| Formula | Symmetry | System | Method | Remark | Substitution energy [eV] |
|---|---|---|---|---|---|
| zinc-blende ZnPo | - | gold replacing zinc (Au<sub>Zn</sub>), 1 in 16 | HSE06 | - | 1.51 |
| Rh4SiP | R-3m | S substituting for P, 1 in 4 | r²SCAN | doubtful | 1.24 |
| monoclinic Cu4 Hf2 Ni3 | C2/m | manganese replacing hafnium (Mn<sub>Hf</sub>), 1 in 8 | r2SCAN+rVV10 | doubtful: it includes the strain energy of another functional's geometry | 1.31 |
| laitakarite (Bi4Se3) | R-3m | Ge substituting for Bi (6-fold site), 1 in 16 | HSE06+D3(BJ) | doubtful: it includes the strain energy of another functional's geometry | 0.36 |